Calculated properties

[r²SCAN] Al3 Hf2 (Fdd2): plasma energy ħω_p = 3.42 eV, √⟨v_F²⟩ = 4.20 ×10⁵ m/s, product of electrical resistivity ρ and carrier mean free path λ = 18.7 ×10⁻¹⁶ Ω m², plasma frequency along the direction where it is lowest = 2.78 eV, largest principal value of ωp = 4.13 eV, product of bulk resistivity and mean free path (ρ0λ) along the optimal axis = 13.7 ×10⁻¹⁶ Ω m²
[r²SCAN] Ge1 Nb6 Pt1 (Pm-3): plasma energy ħω_p = 3.08 eV, √⟨v_F²⟩ = 2.27 ×10⁵ m/s, product of electrical resistivity ρ and carrier mean free path λ = 13.4 ×10⁻¹⁶ Ω m², transport spin polarisation = -22 %
[r²SCAN] Rh4CuZn5 (P4/mmm): plasma energy ħω_p = 5.83 eV, √⟨v_F²⟩ = 6.87 ×10⁵ m/s, product of electrical resistivity ρ and carrier mean free path λ = 10.5 ×10⁻¹⁶ Ω m², plasma frequency along the direction where it is lowest = 4.72 eV, largest principal value of ωp = 6.31 eV, product of bulk resistivity and mean free path (ρ0λ) along the optimal axis = 8.62 ×10⁻¹⁶ Ω m²
[r²SCAN] Au1 Si2 Y1 (P2_1/m): plasma energy ħω_p = 2.78 eV, √⟨v_F²⟩ = 5.79 ×10⁵ m/s, product of electrical resistivity ρ and carrier mean free path λ = 39.6 ×10⁻¹⁶ Ω m², plasma frequency along the direction where it is lowest = 2.22 eV, largest principal value of ωp = 3.44 eV, product of bulk resistivity and mean free path (ρ0λ) along the optimal axis = 27.8 ×10⁻¹⁶ Ω m²
[r²SCAN] Ba4 Gd1 O12 Pd3 (C2/m): plasma energy ħω_p = 0.67 eV, √⟨v_F²⟩ = 0.85 ×10⁵ m/s, product of electrical resistivity ρ and carrier mean free path λ = 101 ×10⁻¹⁶ Ω m², plasma frequency along the direction where it is lowest = 0.53 eV, largest principal value of ωp = 0.81 eV, product of bulk resistivity and mean free path (ρ0λ) along the optimal axis = 69.7 ×10⁻¹⁶ Ω m²
[r²SCAN] Ca2 Mg1 Zn3 (P6_3/mmc): plasma energy ħω_p = 4.77 eV, √⟨v_F²⟩ = 5.97 ×10⁵ m/s, product of electrical resistivity ρ and carrier mean free path λ = 13.9 ×10⁻¹⁶ Ω m², plasma frequency along the direction where it is lowest = 4.39 eV, largest principal value of ωp = 4.95 eV, product of bulk resistivity and mean free path (ρ0λ) along the optimal axis = 13.5 ×10⁻¹⁶ Ω m²
[r²SCAN+rVV10] In2 Sb1 Sn1 Te4 (P2/m): plasma energy ħω_p = 3.87 eV, √⟨v_F²⟩ = 6.88 ×10⁵ m/s, product of electrical resistivity ρ and carrier mean free path λ = 24.0 ×10⁻¹⁶ Ω m², plasma frequency along the direction where it is lowest = 3.80 eV, largest principal value of ωp = 3.96 eV, product of bulk resistivity and mean free path (ρ0λ) along the optimal axis = 23.3 ×10⁻¹⁶ Ω m²
[r²SCAN+rVV10] La4 Rh1 Se1 Te2 (P2/m): plasma energy ħω_p = 2.23 eV, √⟨v_F²⟩ = 2.90 ×10⁵ m/s, product of electrical resistivity ρ and carrier mean free path λ = 30.4 ×10⁻¹⁶ Ω m², plasma frequency along the direction where it is lowest = 1.63 eV, largest principal value of ωp = 2.69 eV, product of bulk resistivity and mean free path (ρ0λ) along the optimal axis = 21.3 ×10⁻¹⁶ Ω m²
[r²SCAN] Al3 Ru4 Sc2 (P-3m1): plasma energy ħω_p = 2.75 eV, √⟨v_F²⟩ = 3.16 ×10⁵ m/s, product of electrical resistivity ρ and carrier mean free path λ = 22.6 ×10⁻¹⁶ Ω m², plasma frequency along the direction where it is lowest = 2.74 eV, largest principal value of ωp = 2.76 eV, product of bulk resistivity and mean free path (ρ0λ) along the optimal axis = 22.2 ×10⁻¹⁶ Ω m²
[r²SCAN] Ge2 Sr1 Zn2 (C2/m): plasma energy ħω_p = 1.69 eV, √⟨v_F²⟩ = 4.96 ×10⁵ m/s, product of electrical resistivity ρ and carrier mean free path λ = 94.2 ×10⁻¹⁶ Ω m², plasma frequency along the direction where it is lowest = 1.64 eV, largest principal value of ωp = 1.76 eV, product of bulk resistivity and mean free path (ρ0λ) along the optimal axis = 89.7 ×10⁻¹⁶ Ω m²
[r²SCAN] Ca1 P1 Pt1 (I4_1md): plasma energy ħω_p = 4.11 eV, √⟨v_F²⟩ = 6.44 ×10⁵ m/s, product of electrical resistivity ρ and carrier mean free path λ = 19.1 ×10⁻¹⁶ Ω m², plasma frequency along the direction where it is lowest = 3.77 eV, largest principal value of ωp = 4.27 eV, product of bulk resistivity and mean free path (ρ0λ) along the optimal axis = 16.9 ×10⁻¹⁶ Ω m²
[r²SCAN+rVV10] La4 N2 Sb3 Sr2 (I4/mmm): plasma energy ħω_p = 1.79 eV, √⟨v_F²⟩ = 3.68 ×10⁵ m/s, product of electrical resistivity ρ and carrier mean free path λ = 60.3 ×10⁻¹⁶ Ω m², plasma frequency along the direction where it is lowest = 0.28 eV, largest principal value of ωp = 2.18 eV, product of bulk resistivity and mean free path (ρ0λ) along the optimal axis = 40.5 ×10⁻¹⁶ Ω m²
[r²SCAN] B6 Nb2 Y1 (P6/mmm): plasma energy ħω_p = 5.93 eV, √⟨v_F²⟩ = 7.77 ×10⁵ m/s, product of electrical resistivity ρ and carrier mean free path λ = 11.2 ×10⁻¹⁶ Ω m², plasma frequency along the direction where it is lowest = 5.64 eV, largest principal value of ωp = 6.07 eV, product of bulk resistivity and mean free path (ρ0λ) along the optimal axis = 10.9 ×10⁻¹⁶ Ω m²
[r²SCAN] Ga2 In2 Sn1 (C2/m): plasma energy ħω_p = 8.64 eV, √⟨v_F²⟩ = 12.8 ×10⁵ m/s, product of electrical resistivity ρ and carrier mean free path λ = 8.95 ×10⁻¹⁶ Ω m², plasma frequency along the direction where it is lowest = 7.45 eV, largest principal value of ωp = 9.50 eV, product of bulk resistivity and mean free path (ρ0λ) along the optimal axis = 7.58 ×10⁻¹⁶ Ω m²
[r²SCAN] As1 P3 Sc8 Se4 (R-3m): plasma energy ħω_p = 4.03 eV, √⟨v_F²⟩ = 5.50 ×10⁵ m/s, product of electrical resistivity ρ and carrier mean free path λ = 17.5 ×10⁻¹⁶ Ω m², plasma frequency along the direction where it is lowest = 3.22 eV, largest principal value of ωp = 4.38 eV, product of bulk resistivity and mean free path (ρ0λ) along the optimal axis = 14.9 ×10⁻¹⁶ Ω m²
[r²SCAN] SrY2Ag2 (P4/mbm): plasma energy ħω_p = 2.31 eV, √⟨v_F²⟩ = 2.35 ×10⁵ m/s, product of electrical resistivity ρ and carrier mean free path λ = 24.4 ×10⁻¹⁶ Ω m², plasma frequency along the direction where it is lowest = 2.15 eV, largest principal value of ωp = 2.62 eV, product of bulk resistivity and mean free path (ρ0λ) along the optimal axis = 18.9 ×10⁻¹⁶ Ω m²
[r²SCAN+rVV10] La8CSe4S3 (R-3m): plasma energy ħω_p = 2.62 eV, √⟨v_F²⟩ = 3.87 ×10⁵ m/s, product of electrical resistivity ρ and carrier mean free path λ = 30.5 ×10⁻¹⁶ Ω m², plasma frequency along the direction where it is lowest = 2.52 eV, largest principal value of ωp = 2.68 eV, product of bulk resistivity and mean free path (ρ0λ) along the optimal axis = 29.9 ×10⁻¹⁶ Ω m²
[r²SCAN] Au3 Mg1 Zn3 (R-3): plasma energy ħω_p = 5.28 eV, √⟨v_F²⟩ = 8.26 ×10⁵ m/s, product of electrical resistivity ρ and carrier mean free path λ = 15.5 ×10⁻¹⁶ Ω m², plasma frequency along the direction where it is lowest = 5.04 eV, largest principal value of ωp = 5.39 eV, product of bulk resistivity and mean free path (ρ0λ) along the optimal axis = 15.0 ×10⁻¹⁶ Ω m²
[r²SCAN] Ga2 Pt2 Sc1 Zn2 (R-3m): plasma energy ħω_p = 5.54 eV, √⟨v_F²⟩ = 6.32 ×10⁵ m/s, product of electrical resistivity ρ and carrier mean free path λ = 11.3 ×10⁻¹⁶ Ω m², plasma frequency along the direction where it is lowest = 3.45 eV, largest principal value of ωp = 6.33 eV, product of bulk resistivity and mean free path (ρ0λ) along the optimal axis = 8.87 ×10⁻¹⁶ Ω m²
[r²SCAN] CeCrPO (P4/nmm): plasma energy ħω_p = 1.72 eV, √⟨v_F²⟩ = 1.58 ×10⁵ m/s, product of electrical resistivity ρ and carrier mean free path λ = 30.2 ×10⁻¹⁶ Ω m², plasma frequency along the direction where it is lowest = 0.18 eV, largest principal value of ωp = 2.10 eV, product of bulk resistivity and mean free path (ρ0λ) along the optimal axis = 20.2 ×10⁻¹⁶ Ω m²
[r²SCAN] Cu1 Mn1 Rb1 S3 (P2_1/m): plasma energy ħω_p = 1.25 eV, √⟨v_F²⟩ = 2.08 ×10⁵ m/s, product of electrical resistivity ρ and carrier mean free path λ = 75.7 ×10⁻¹⁶ Ω m², plasma frequency along the direction where it is lowest = 0.38 eV, largest principal value of ωp = 2.03 eV, product of bulk resistivity and mean free path (ρ0λ) along the optimal axis = 30.6 ×10⁻¹⁶ Ω m²
[r²SCAN] Ag1 Hf8 Rh3 (P4/mmm): plasma energy ħω_p = 3.59 eV, √⟨v_F²⟩ = 3.95 ×10⁵ m/s, product of electrical resistivity ρ and carrier mean free path λ = 16.3 ×10⁻¹⁶ Ω m², plasma frequency along the direction where it is lowest = 2.11 eV, largest principal value of ωp = 4.14 eV, product of bulk resistivity and mean free path (ρ0λ) along the optimal axis = 12.4 ×10⁻¹⁶ Ω m²
[r²SCAN] LaCu5Ag (Pnma): plasma energy ħω_p = 3.35 eV, √⟨v_F²⟩ = 3.83 ×10⁵ m/s, product of electrical resistivity ρ and carrier mean free path λ = 18.5 ×10⁻¹⁶ Ω m², plasma frequency along the direction where it is lowest = 3.00 eV, largest principal value of ωp = 3.79 eV, product of bulk resistivity and mean free path (ρ0λ) along the optimal axis = 15.0 ×10⁻¹⁶ Ω m²
[r²SCAN] Al3 C3 Mo2 Sc4 (C2/c): plasma energy ħω_p = 2.87 eV, √⟨v_F²⟩ = 3.43 ×10⁵ m/s, product of electrical resistivity ρ and carrier mean free path λ = 22.3 ×10⁻¹⁶ Ω m², plasma frequency along the direction where it is lowest = 1.44 eV, largest principal value of ωp = 3.41 eV, product of bulk resistivity and mean free path (ρ0λ) along the optimal axis = 15.9 ×10⁻¹⁶ Ω m²
[r²SCAN] Ga1 Sb3 Zr5 (P6_3/mcm): plasma energy ħω_p = 2.09 eV, √⟨v_F²⟩ = 3.23 ×10⁵ m/s, product of electrical resistivity ρ and carrier mean free path λ = 40.5 ×10⁻¹⁶ Ω m², plasma frequency along the direction where it is lowest = 2.07 eV, largest principal value of ωp = 2.10 eV, product of bulk resistivity and mean free path (ρ0λ) along the optimal axis = 40.2 ×10⁻¹⁶ Ω m²
[r²SCAN] Ti2Mo3Si4 (P21/c): plasma energy ħω_p = 2.94 eV, √⟨v_F²⟩ = 2.69 ×10⁵ m/s, product of electrical resistivity ρ and carrier mean free path λ = 16.2 ×10⁻¹⁶ Ω m², plasma frequency along the direction where it is lowest = 2.85 eV, largest principal value of ωp = 3.00 eV, product of bulk resistivity and mean free path (ρ0λ) along the optimal axis = 15.4 ×10⁻¹⁶ Ω m²
[r²SCAN] Ag3 Co1 Ti8 (P4/mmm): plasma energy ħω_p = 3.09 eV, √⟨v_F²⟩ = 3.36 ×10⁵ m/s, product of electrical resistivity ρ and carrier mean free path λ = 18.8 ×10⁻¹⁶ Ω m², plasma frequency along the direction where it is lowest = 2.39 eV, largest principal value of ωp = 3.39 eV, product of bulk resistivity and mean free path (ρ0λ) along the optimal axis = 15.8 ×10⁻¹⁶ Ω m²
[r²SCAN] Sc2ZrRh3 (P4/mmm): plasma energy ħω_p = 4.86 eV, √⟨v_F²⟩ = 4.96 ×10⁵ m/s, product of electrical resistivity ρ and carrier mean free path λ = 11.2 ×10⁻¹⁶ Ω m², plasma frequency along the direction where it is lowest = 4.63 eV, largest principal value of ωp = 5.28 eV, product of bulk resistivity and mean free path (ρ0λ) along the optimal axis = 10.2 ×10⁻¹⁶ Ω m²
[r²SCAN] Ac1 Ca1 Rh1 Zn1 (Amm2): plasma energy ħω_p = 3.36 eV, √⟨v_F²⟩ = 4.42 ×10⁵ m/s, product of electrical resistivity ρ and carrier mean free path λ = 20.9 ×10⁻¹⁶ Ω m², plasma frequency along the direction where it is lowest = 2.66 eV, largest principal value of ωp = 3.74 eV, product of bulk resistivity and mean free path (ρ0λ) along the optimal axis = 17.8 ×10⁻¹⁶ Ω m²
[r²SCAN] Y5Sc3Se8 (R-3m): plasma energy ħω_p = 5.41 eV, √⟨v_F²⟩ = 6.80 ×10⁵ m/s, product of electrical resistivity ρ and carrier mean free path λ = 12.1 ×10⁻¹⁶ Ω m², plasma frequency along the direction where it is lowest = 5.40 eV, largest principal value of ωp = 5.42 eV, product of bulk resistivity and mean free path (ρ0λ) along the optimal axis = 12.1 ×10⁻¹⁶ Ω m²
[r²SCAN+rVV10] Te2 W1 (Pmn2_1): plasma energy ħω_p = 0.87 eV, √⟨v_F²⟩ = 2.43 ×10⁵ m/s, product of electrical resistivity ρ and carrier mean free path λ = 177 ×10⁻¹⁶ Ω m², plasma frequency along the direction where it is lowest = 0.55 eV, largest principal value of ωp = 1.03 eV, product of bulk resistivity and mean free path (ρ0λ) along the optimal axis = 138 ×10⁻¹⁶ Ω m²
[r²SCAN] Hf4NiP (P4/mcc): plasma energy ħω_p = 2.95 eV, √⟨v_F²⟩ = 2.87 ×10⁵ m/s, product of electrical resistivity ρ and carrier mean free path λ = 18.1 ×10⁻¹⁶ Ω m², plasma frequency along the direction where it is lowest = 2.58 eV, largest principal value of ωp = 3.57 eV, product of bulk resistivity and mean free path (ρ0λ) along the optimal axis = 13.3 ×10⁻¹⁶ Ω m²